Computed values

SnSi$_3$C$_2$Ge$_2$ (Pm, no. 6), indium substitutional on tin (site 1 of 2), 1/4 substitution; r²SCAN; DOS near E$_F$ (about ±0.4 eV): 0.092 states/eV per atom
KTlTe$_2$ (I4/mcm, no. 140); r²SCAN; bulk modulus: 18 GPa
Hf$_3$Zr$_2$CN$_4$ (I4mm, no. 107); r²SCAN; lowest optical phonon frequency at Γ (imaginary shown as negative): 95.56 cm^-1
LaCoBC (Cc, no. 9); HSE06; theoretical E$_g$: 0.00 eV